When Cr₃O (No. 163) (-1.2% [0001] uniaxial strain) is calculated with DFT-PBEsol, the atomic volume is 9.9 A^3/atom.
When Mg₂Ni₃Ga (No. 166) (+3% [11̄00] uniaxial strain) is calculated with DFT (LDA), the atomic volume is 13.2 A^3/atom.
When ordered InP₀.₇₅As₀.₂₅ (No. 38) is calculated with DFT-PBE, the atomic volume is 27.2 A^3/atom.
When LiZnSb (No. 186) (uniaxial ε_[010] = +2.4%, ε⊥ = 0) is calculated with HSE06@PBE, the computed E_gap is 0.75 eV.